Simulation summary

Compound & System & Method & Remark & Result \\
\hline
reaction Mo(Cp)* + O* → Mo(cyclo[CCHCHCHCH])* + OH* on Mo(111) & - & harmonic transition-state theory on r2SCAN+rVV10//rev-vdW-DF2 & the same calculation in rev-vdW-DF2 missed its lab check on barriers & lg(k$_f$/s⁻¹) at 200 °C, site-normalised, unit coverages -1.5; lg(k$_f$/s⁻¹) at 300 °C, site-normalised, unit coverages 0.9; lg(k$_f$/s⁻¹) at 400 °C, site-normalised, unit coverages 2.7; 300 °C reverse rate constant per site at unit coverages, log10(k/s⁻¹) 7.7 \\
cyclo[CH$_2$CH$_2$CH$_2$CH$_2$CH$_2$CH$_2$]* → cyclo[CH$_2$CH$_2$CH$_2$CH$_2$CH$_2$CH]* + H* on Ir(211) & - & harmonic transition-state theory on r2SCAN+rVV10//rev-vdW-DF2 & the same calculation in rev-vdW-DF2 missed its lab check on barriers & log10 of the forward rate constant in s⁻¹ at 200 °C 10.8; log10 of the forward rate constant in s⁻¹ at 300 °C 11.2; log10 of the forward rate constant in s⁻¹ at 400 °C 11.4; 300 °C reverse rate constant per site at unit coverages, log10(k/s⁻¹) 3.8; base-10 logarithm of the reactive sticking coefficient at 300 °C 0.0 \\
the reaction AlH2(hfac)* → AlH(hfac)* + H* on Rh(111) & hfac: hexafluoroacetylacetonate & harmonic transition-state theory on RPBE//rev-vdW-DF2 & the barrier may be too low, as DFT didn't follow the whole path & log10 of the forward rate constant in s⁻¹ at 200 °C 12.4; log10 of the forward rate constant in s⁻¹ at 300 °C 12.5; log10 of the forward rate constant in s⁻¹ at 400 °C 12.6; 300 °C reverse rate constant per site at unit coverages, log10(k/s⁻¹) 5.8; base-10 logarithm of the reactive sticking coefficient at 300 °C -0.4 \\
the reaction CH3CH2CH2C* → CH3CH2CHC* + H* on Co(0001) & - & harmonic transition-state theory on RPBE//rev-vdW-DF2 & - & log10 of the forward rate constant in s⁻¹ at 200 °C 6.4; log10 of the forward rate constant in s⁻¹ at 300 °C 7.6; log10 of the forward rate constant in s⁻¹ at 400 °C 8.4; 300 °C reverse rate constant per site at unit coverages, log10(k/s⁻¹) 8.1 \\
the reaction ring-C6* → chain-C6* on Ru(10-15) & chain-C6: a chain of bare carbon atoms, ring-C6: a ring of bare carbon atoms & harmonic transition-state theory on rev-vdW-DF2 & this method missed its lab check on barriers & log10 of the forward rate constant in s⁻¹ at 200 °C 9.5; log10 of the forward rate constant in s⁻¹ at 300 °C 10.2; log10 of the forward rate constant in s⁻¹ at 400 °C 10.7; base-10 logarithm of the reverse reaction rate constant in s⁻¹ at 300 °C -3.8 \\
the reaction Nb(CH3)2Cl* → Nb(CH3)Cl* + CH3* on Si-terminated NbSi2(10-12) & - & harmonic transition-state theory on optB88-vdW//rev-vdW-DF2 & the same calculation in rev-vdW-DF2 missed its lab check on barriers; the surface itself rearranges & log10 of the forward rate constant in s⁻¹ at 200 °C 8.1; log10 of the forward rate constant in s⁻¹ at 300 °C 9.0; log10 of the forward rate constant in s⁻¹ at 400 °C 9.5 \\
decomposition SiCl$_3$N(CH$_3$)$_2$* → SiCl$_2$N(CH$_3$)$_2$* + Cl* over MnP-structured RhSi (011), Si termination, axes b < a < c & - & harmonic transition-state theory on rev-vdW-DF2 & this method missed its lab check on barriers & log10 of the forward rate constant in s⁻¹ at 200 °C 7.8; log10 of the forward rate constant in s⁻¹ at 300 °C 8.6; log10 of the forward rate constant in s⁻¹ at 400 °C 9.2; 300 °C reverse rate constant per site at unit coverages, log10(k/s⁻¹) -5.5; base-10 logarithm of the reactive sticking coefficient at 300 °C -1.7 \\
the reaction Mo(N(CH3)2)2(NH)* + H* → Mo(N(CH3)2)(NH)* + HN(CH3)2* on Mo/N-terminated β-Mo2N(001) & - & harmonic transition-state theory on optB88-vdW//rev-vdW-DF2 & the same calculation in rev-vdW-DF2 missed its lab check on barriers; the saddle is only one stage's, and another may be higher; DFT didn't follow the whole path & lg(k$_f$/s⁻¹) at 200 °C, site-normalised, unit coverages -5.0; lg(k$_f$/s⁻¹) at 300 °C, site-normalised, unit coverages -1.6; lg(k$_f$/s⁻¹) at 400 °C, site-normalised, unit coverages 0.8; 300 °C reverse rate constant per site at unit coverages, log10(k/s⁻¹) -0.6 \\